- TiNb3WOsB4 (space group Pm), (210) surface: r2SCAN E_surf 3.04 J m⁻²
- Sc2FeRu2Al(101) (space group Cmcm): r2SCAN work function Φ 3.83 eV
- YWC2(103) (space group Pnma): r2SCAN work function Φ 3.36 eV
- Mo2NiRu(112) (space group I4/mmm), spin-restricted: r2SCAN work function Φ 4.91 eV